First-principles data

crystal	case	theory	remark	result
a-Si3N4 surface bearing 4.3 NH2 groups and 4.3 NH groups per nm²	reaction N-H* + MoCp2H2 → N-MoH(C5H5)2* + H2 (MoCp2H2 = bis(cyclopentadienyl)dihydridomolybdenum), 1.16 nm² cell, gas at 10 Pa	transition-state theory on optB88-vdW//r2SCAN+rVV10	r2SCAN+rVV10 missed its lab check on sticking probabilities; its edge-sharing tetrahedra may be unusually reactive; one patch of a glass that a learned potential made; the slab has a lower form; with estimated vibrations	log10 of the net turnover frequency in s⁻¹ at 150 °C, neglecting competing reactions -19.7; log10 of the net turnover frequency in s⁻¹ at 250 °C, neglecting competing reactions -16.3; log10 of the net turnover frequency in s⁻¹ at 350 °C, neglecting competing reactions -13.9; log10 of the net turnover frequency in s⁻¹ at 450 °C, neglecting competing reactions -12.2
non-crystalline SiO2 with 4.1 surface OH groups per square nanometer	reaction [C6H4N3]* + Ru(EtCp)2 → EtCp* + [C6H4N3]Ru(EtCp) (Ru(EtCp)2 = bis(ethylcyclopentadienyl)ruthenium) at a full inhibitor layer of benzotriazole (bound by benzotriazole + OH* → C6H4N3* + H2O; 2.1 per nm²), 1.45 nm² cell, gas at 10 Pa	transition-state theory on HSE06-D3(BJ)//r2SCAN+rVV10	not checked against measurements; a higher saddle may lie on the way; from a constrained structure, not a true saddle; one patch of a glass that a learned potential made; the slab has a lower form; with estimated vibrations	log10 of the net turnover frequency in s⁻¹ at 150 °C, neglecting competing reactions -48.0; log10 of the net turnover frequency in s⁻¹ at 250 °C, neglecting competing reactions -39.5; log10 of the net turnover frequency in s⁻¹ at 350 °C, neglecting competing reactions -33.7
non-crystalline Al2O3 with 7.2 surface OH groups per square nanometer	reaction [C4H4N]* + MoCl5 → Cl* + [C4H4N]MoCl4 at a full inhibitor layer of pyrrole (bound by pyrrole + OH* → C4H4N* + H2O; 2.7 per nm²), less one molecule per cell,, 1.11 nm² cell, gas at 10 Pa	transition-state theory on HSE06-D3(BJ)//r2SCAN+rVV10	not checked against measurements; from a constrained structure, not a true saddle; in the adsorbed product the ligand only bridges to the surface; its electronic state is in doubt; one patch of a glass that a learned potential made; the slab has a lower form; with estimated vibrations	log10 of the net turnover frequency in s⁻¹ at 250 °C, neglecting competing reactions 3.3; log10 of the net turnover frequency in s⁻¹ at 400 °C, neglecting competing reactions 4.1; log10 of the net turnover frequency in s⁻¹ at 550 °C, neglecting competing reactions 4.0
bare Ru(0001)	reaction HfCp(NMe2)3 → Hf(C5H5)(NMe2)2* + NMe2* (HfCp(NMe2)3 = (cyclopentadienyl)tris(dimethylamido)hafnium) at a full inhibitor layer of benzenethiol (bound by PhSH → C6H5* + S* + ½ H2; 1.9 per nm²), 1.57 nm² cell, gas at 10 Pa	transition-state theory on r2SCAN+rVV10	not checked against measurements; from a constrained structure, not a true saddle; the inhibitors move aside, over an unknown barrier; the product can fall back, so it assumes a further step that takes 1 s; with estimated vibrations	log10 of the net turnover frequency in s⁻¹ at 150 °C, neglecting competing reactions -18.1; log10 of the net turnover frequency in s⁻¹ at 250 °C, neglecting competing reactions -18.0; log10 of the net turnover frequency in s⁻¹ at 350 °C, neglecting competing reactions -18.4
amorphous HfO2 with 6.7 OH per nm²	reaction O-[C5H13O2Si]* + Hf(NEtMe)4 → O-Hf(NEtMe)3* + [C5H13O2Si]NEtMe* (Hf(NEtMe)4 = tetrakis(ethylmethylamido)hafnium) at a full inhibitor layer of trimethoxy(propyl)silane (bound by Si(nPr)(OMe)3 + H* → SiC5H13O2* + CH4O; 2.5 per nm²), less one molecule per cell,, 1.19 nm² cell, gas at 10 Pa	transition-state theory on optB88-vdW//r2SCAN+rVV10	not checked against measurements; a by-product's leaving isn't counted; an unconfirmed saddle; crowded by its periodic images; one patch of a glass that a learned potential made; other bonds change too; the product can fall back, so it assumes a further step that takes 1 s; with estimated vibrations	log10 of the net turnover frequency in s⁻¹ at 150 °C, neglecting competing reactions -13.5; log10 of the net turnover frequency in s⁻¹ at 250 °C, neglecting competing reactions -14.5; log10 of the net turnover frequency in s⁻¹ at 350 °C, neglecting competing reactions -15.4
bare W(110) surface	reaction AlMe3 → C3H8Al* + H* (by C-H scission; AlMe3 = trimethylaluminium) at a full inhibitor layer of acetic acid (bound by AcOH → C2H3O2* + ½ H2; 7.4 per nm²), 1.48 nm² cell, gas at 10 Pa	transition-state theory on r2SCAN+rVV10	not checked against measurements; assumes that the H is carried off; the inhibitors move aside, over an unknown barrier; with estimated vibrations	log10 of the net turnover frequency in s⁻¹ at 150 °C, neglecting competing reactions -29.9; log10 of the net turnover frequency in s⁻¹ at 250 °C, neglecting competing reactions -23.9; log10 of the net turnover frequency in s⁻¹ at 350 °C, neglecting competing reactions -20.3